Na2LiBO3 (space group P21/m) was studied in r2SCAN, where its density equals 2.48 g/cm³, its energy above competing phases equals 38 meV/atom and its cohesive energy equals 4.84 eV/atom. NaFeF6 (space group P42nm) was studied in r²SCAN+U, where its volume equals 14.4 Å³/atom. CsCl-type CaTl was studied in PBE, where its density equals 6.84 g/cm³, its energy above competing phases equals -98 meV/atom, its cohesive energy equals 2.40 eV/atom and its states at Fermi level equals 0.51 per eV per atom. Li2B2H7(BH4) (space group P1) was studied in PBE, where its magnetic moment equals 0.00 μB/atom.